compound, theory, TDDFT principal electron energy-loss peak position [eV]
half-Heusler PtScSb, time-dependent r2SCAN, 17.2